A (010)-oriented surface of Sc6 Sn1 Zn5 in Cmmm, no. 65 (slab thickness = 7.1 Å) was studied in HSEsol, where its DOS within ~0.2 eV of EF equals 0.685 states/eV per atom.
The point defect Sn_Sb (next to 4 In) in Al1 In5 P3 Sb3 in Cm, no. 8 (1 of 9 replaced) was studied in r²SCAN+D3(BJ) (remark: doubtful), where its substitution energy E_sub equals 0.92 eV.